DFT results

Formula  Case  Method  Remark  Quadrupole coupling C_Q of ⁷¹Ga [MHz]
InGaZnO4 (amorphous)  Ga atom (bonded to 6 O; to 5 O without the defect; 3.92 Å from the defect) at interstitial H (charge -1; as H on metal; nearest metals Ga at 1.7 Å, Zn at 1.7 Å, Ga at 3.0 Å, In at 3.3 Å and Ga at 3.4 Å)  LAK on r2SCAN geometries  such values missed their lab check; a learned potential made the glass; the structure isn't a minimum in HSE06; usually not the lowest form at this charge  -17.9